Simulation summary

transition-state theory on r2SCAN+rVV10 gives (cyclopentadienyl)tris(dimethylamido)hafnium adsorbed on a full inhibitor layer of benzenethiol (bound by PhSH → C6H5S* + ½ H2; 1.9 per nm²) on clean Ru(0001) (A = 1.57 nm² per cell) (remark: not checked against measurements; with estimated vibrations) an Arrhenius activation energy for molecular desorption (250 °C) of 0.80 eV, a log10(A_des / s⁻¹) for molecular desorption at 250 °C of 19.1, a base-10 logarithm of the rate constant for desorption of the intact molecule in s⁻¹ at 150 °C of 9.5, a base-10 logarithm of the rate constant for desorption of the intact molecule in s⁻¹ at 250 °C of 11.4 and a base-10 logarithm of the rate constant for desorption of the intact molecule in s⁻¹ at 350 °C of 12.6. transition-state theory on r2SCAN+rVV10 predicts that HfCl4 adsorbed on a full inhibitor layer of phenylphosphonic acid (bound by PhPO3H2 + OH* → PC6H5O3* + H* + H2O; 3.3 per nm²) on amorphous HfO2 surface bearing 6.7 OH groups per nm² (A = 1.19 nm² per cell) (remark: not checked against measurements; it binds more strongly between the inhibitors; one patch of a glass that a learned potential made; rates may be too high at low temperature; with estimated vibrations) has an Arrhenius activation energy for molecular desorption (250 °C) of 1.08 eV, a log10(A_des / s⁻¹) for molecular desorption at 250 °C of 18.8, a base-10 logarithm of the rate constant for desorption of the intact molecule in s⁻¹ at 150 °C of 5.8, a base-10 logarithm of the rate constant for desorption of the intact molecule in s⁻¹ at 250 °C of 8.3 and a base-10 logarithm of the rate constant for desorption of the intact molecule in s⁻¹ at 350 °C of 10.0. transition-state theory on rev-vdW-DF2//r2SCAN+rVV10 gives MoO2Cl2 adsorbed on a full inhibitor layer of benzaldehyde (bound by benzaldehyde → benzaldehyde*; 2.2 per nm²) on bare TiN(100) surface (A = 1.78 nm² per cell) (remark: not checked against measurements; its electronic state is in doubt; with estimated vibrations) an Arrhenius activation energy for molecular desorption (400 °C) of 1.32 eV, a base-10 logarithm of the rate constant for desorption of the intact molecule in s⁻¹ at 250 °C of 6.4, a base-10 logarithm of the rate constant for desorption of the intact molecule in s⁻¹ at 400 °C of 9.2 and a base-10 logarithm of the rate constant for desorption of the intact molecule in s⁻¹ at 550 °C of 11.0. transition-state theory on rev-vdW-DF2//r2SCAN+rVV10 gives MoF6 adsorbed on a full inhibitor layer of ethanol (bound by EtOH → C2H5O* + ½ H2; 6.7 per nm²) on clean W(110) (A = 1.48 nm² per cell) (remark: not checked against measurements; it binds more strongly between the inhibitors; the adsorbed precursor is ionized, so this holds only at about one per cell; with estimated vibrations) an Arrhenius activation energy for molecular desorption (400 °C) of 1.44 eV, a base-10 logarithm of the rate constant for desorption of the intact molecule in s⁻¹ at 250 °C of 1.4, a base-10 logarithm of the rate constant for desorption of the intact molecule in s⁻¹ at 400 °C of 4.5 and a base-10 logarithm of the rate constant for desorption of the intact molecule in s⁻¹ at 550 °C of 6.5. transition-state theory on rev-vdW-DF2//r2SCAN+rVV10 gives MoO2Cl2 adsorbed on a full inhibitor layer of phenylphosphonic acid (bound by PhPO3H2 + OH* → PC6H6O3* + H2O; 3.4 per nm²) on amorphous SiO2 surface bearing 4.1 OH groups per nm² (A = 1.45 nm² per cell) (remark: not checked against measurements; one patch of a glass that a learned potential made; the slab has a lower form; with estimated vibrations) an Arrhenius activation energy for molecular desorption (400 °C) of 0.81 eV, a base-10 logarithm of the rate constant for desorption of the intact molecule in s⁻¹ at 250 °C of 10.1, a base-10 logarithm of the rate constant for desorption of the intact molecule in s⁻¹ at 400 °C of 11.8 and a base-10 logarithm of the rate constant for desorption of the intact molecule in s⁻¹ at 550 °C of 12.9.